Calculated properties

HSE06 run on cubic BAs (F-43m), Mn interstitial defect, ground-state configuration along the migration path (remark: not checked against measurements) finished: relaxation volume (charge +1, Fermi level at the valence band top) = 13.6 Å³, relaxation volume (charge +1, Fermi level at the conduction band bottom) = 12.6 Å³
DD-r2SCAN run on sinoite (Si₂N₂O), Sb interstitial defect, ground-state configuration along the migration path (remark: a rival form or path lies close; not checked against measurements) finished: relaxation volume (charge -1, Fermi level at the valence band top) = 20.1 Å³, relaxation volume (charge -1, Fermi level at the conduction band bottom) = 9.9 Å³
r2SCAN run on diamond cubic Si (Fd-3m), S on Si's site next to Se on Si's site, in its lowest form at each charge finished: relaxation volume (charge 0) = 3.4 Å³, slope of the formation energy with tensile biaxial strain in the (001) plane (charge 0) = -26 meV/%, slope of the formation energy with tensile strain under uniaxial stress along [110] (charge 0, minimum over orientations) = -33 meV/%, slope of the formation energy with tensile strain under uniaxial stress along [110] (charge 0, maximum over orientations) = 8 meV/%
r2SCAN run on α-quartz SiO2 (P3221), P on Si's site next to S on O's site, in its lowest form at each charge (remark: not checked against measurements) finished: relaxation volume (charge -1, Fermi level at the valence band top) = 33.2 Å³, relaxation volume (charge -1, Fermi level at the conduction band bottom) = 18.3 Å³, slope of the formation energy with tensile biaxial strain in the (001) plane (charge -1, Fermi level at the valence band top) = -116 meV/%, slope of the formation energy with tensile strain under uniaxial stress along [100] (charge -1, Fermi level at the valence band top, minimum over orientations) = -64 meV/%, slope of the formation energy with tensile strain under uniaxial stress along [100] (charge -1, Fermi level at the valence band top, maximum over orientations) = -40 meV/%
HSE06 run on 4H-SiC (P6₃mc), pair made of a Mg dopant on a Si site and a F interstitial defect, most favourable atomic arrangement for each defect charge (remark: not checked against measurements) finished: relaxation volume (charge 0) = 15.3 Å³, slope of the formation energy with tensile biaxial strain in the (001) plane (charge 0) = -327 meV/%, slope of the formation energy with tensile strain under uniaxial stress along [100] (charge 0, minimum over orientations) = -150 meV/%, slope of the formation energy with tensile strain under uniaxial stress along [100] (charge 0, maximum over orientations) = -119 meV/%
DD-r2SCAN run on zinc blende GaP (F-43m), vanadium dopant on a Ga site, most favourable atomic arrangement for each defect charge (remark: not checked against measurements) finished: relaxation volume (charge 0) = 2.4 Å³, slope of the formation energy with tensile biaxial strain in the (001) plane (charge 0) = -16 meV/%, slope of the formation energy with tensile strain under uniaxial stress along [110] (charge 0) = -8 meV/%
HSE06 run on wurtzite GaN (P63mc), Mg on Ga's site next to interstitial Li, in its lowest form at each charge (remark: not checked against measurements) finished: relaxation volume (charge 0) = 6.7 Å³, slope of the formation energy with tensile biaxial strain in the (001) plane (charge 0) = -151 meV/%, slope of the formation energy with tensile strain under uniaxial stress along [100] (charge 0, minimum over orientations) = -56 meV/%, slope of the formation energy with tensile strain under uniaxial stress along [100] (charge 0, maximum over orientations) = -42 meV/%
HSE06 run on tetragonal GeO₂, Pt dopant on a Ge site, most favourable atomic arrangement for each defect charge (remark: not checked against measurements) finished: relaxation volume (charge 0) = 4.6 Å³, slope of the formation energy with tensile biaxial strain in the (001) plane (charge 0) = -40 meV/%, slope of the formation energy with tensile strain under uniaxial stress along [100] (charge 0) = -11 meV/%
r2SCAN run on zinc-blende InP (F-43m), C on P's site next to C on P's site, in its lowest form at each charge (remark: the pair may not be bound) finished: relaxation volume (charge -2, Fermi level at the valence band top) = -43.1 Å³, relaxation volume (charge -2, Fermi level at the conduction band bottom) = -70.5 Å³, slope of the formation energy with tensile biaxial strain in the (001) plane (charge -2, Fermi level at the valence band top, minimum over orientations) = 162 meV/%, slope of the formation energy with tensile biaxial strain in the (001) plane (charge -2, Fermi level at the valence band top, maximum over orientations) = 177 meV/%, slope of the formation energy with tensile strain under uniaxial stress along [110] (charge -2, Fermi level at the valence band top, minimum over orientations) = 80 meV/%, slope of the formation energy with tensile strain under uniaxial stress along [110] (charge -2, Fermi level at the valence band top, maximum over orientations) = 96 meV/%
HSE06 run on monoclinic HfO₂ (P2₁/c), pair made of a Sc dopant on a Hf site and an Y dopant on a Hf site, most favourable atomic arrangement for each defect charge (remark: not checked against measurements) finished: relaxation volume (charge 0) = 7.6 Å³, slope of the formation energy with tensile biaxial strain in the (001) plane (charge 0) = -133 meV/%, slope of the formation energy with tensile strain under uniaxial stress along [100] (charge 0) = -75 meV/%
r2SCAN run on cubic Sc2O3 (Ia-3), N on O's site next to a vacancy of Sc, in its lowest form at each charge (remark: not checked against measurements) finished: relaxation volume (charge +4, Fermi level at the valence band top) = 11.3 Å³, relaxation volume (charge +4, Fermi level at the conduction band bottom) = 16.5 Å³, slope of the formation energy with tensile biaxial strain in the (001) plane (charge +4, Fermi level at the valence band top, minimum over orientations) = -180 meV/%, slope of the formation energy with tensile biaxial strain in the (001) plane (charge +4, Fermi level at the valence band top, maximum over orientations) = -105 meV/%, slope of the formation energy with tensile strain under uniaxial stress along [110] (charge +4, Fermi level at the valence band top, minimum over orientations) = -129 meV/%, slope of the formation energy with tensile strain under uniaxial stress along [110] (charge +4, Fermi level at the valence band top, maximum over orientations) = -7 meV/%
r2SCAN run on cubic diamond (C), pair made of substitutional Al and a native C interstitial, most favourable atomic arrangement for each defect charge finished: relaxation volume (charge -2, Fermi level at the valence band top) = 21.0 Å³, relaxation volume (charge -2, Fermi level at the conduction band bottom) = 19.3 Å³, slope of the formation energy with tensile biaxial strain in the (001) plane (charge -2, Fermi level at the valence band top, minimum over orientations) = -1276 meV/%, slope of the formation energy with tensile biaxial strain in the (001) plane (charge -2, Fermi level at the valence band top, maximum over orientations) = -609 meV/%, slope of the formation energy with tensile strain under uniaxial stress along [110] (charge -2, Fermi level at the valence band top, minimum over orientations) = -703 meV/%, slope of the formation energy with tensile strain under uniaxial stress along [110] (charge -2, Fermi level at the valence band top, maximum over orientations) = -247 meV/%
r2SCAN run on diamond-cubic Ge (Fd-3m), pair made of substitutional Bi and substitutional C, most favourable atomic arrangement for each defect charge finished: relaxation volume (charge -1, Fermi level at the valence band top) = -2.2 Å³, relaxation volume (charge -1, Fermi level at the conduction band bottom) = -9.6 Å³, slope of the formation energy with tensile biaxial strain in the (001) plane (charge -1, Fermi level at the valence band top) = 13 meV/%, slope of the formation energy with tensile strain under uniaxial stress along [110] (charge -1, Fermi level at the valence band top, minimum over orientations) = -41 meV/%, slope of the formation energy with tensile strain under uniaxial stress along [110] (charge -1, Fermi level at the valence band top, maximum over orientations) = 53 meV/%
DD-r2SCAN run on hexagonal La₂O₃, pair made of a Hf dopant on a La site and a Si dopant on a La site, most favourable atomic arrangement for each defect charge (remark: not checked against measurements) finished: relaxation volume (charge +2, Fermi level at the valence band top) = -8.4 Å³, relaxation volume (charge +2, Fermi level at the conduction band bottom) = -7.4 Å³, slope of the formation energy with tensile biaxial strain in the (001) plane (charge +2, Fermi level at the valence band top) = 451 meV/%, slope of the formation energy with tensile strain under uniaxial stress along [100] (charge +2, Fermi level at the valence band top, minimum over orientations) = 78 meV/%, slope of the formation energy with tensile strain under uniaxial stress along [100] (charge +2, Fermi level at the valence band top, maximum over orientations) = 92 meV/%
RPBE run on face-centered cubic Co, substitutional Be (remark: this method missed its lab check) finished: relaxation volume = -3.0 Å³, slope of the formation energy with tensile biaxial strain in the (111) plane = 51 meV/%, slope of the formation energy with tensile strain under uniaxial stress along [100] = 9 meV/%
r2SCAN run on BN (F-43m), Be on B's site next to O on N's site, in its lowest form at each charge (remark: not checked against measurements) finished: relaxation volume (charge 0) = 2.3 Å³, slope of the formation energy with tensile biaxial strain in the (001) plane (charge 0) = -88 meV/%, slope of the formation energy with tensile strain under uniaxial stress along [110] (charge 0, minimum over orientations) = -51 meV/%, slope of the formation energy with tensile strain under uniaxial stress along [110] (charge 0, maximum over orientations) = -39 meV/%